DFT results

crystal	case	functional	Co–C distance (bond broken in the reaction) [Å]	MBO of the Co–C bond that breaks in the reaction	H–Si distance (bond broken in the reaction) [Å]	MBO of the H–Si bond that breaks in the reaction	Co–Si distance (bond formed in the reaction) [Å]	MBO(Co–Si) for the bond formed during the reaction
the product complex of the gas-phase silylation Co(EtCp)2 + SiH4 → Co(EtCp)(SiH3) + EtCpH	doublet; EtCpH: 1-ethylcyclopentadiene	ωB97X-D3(BJ)	1.99	1.28	2.61	0.02	2.25	0.82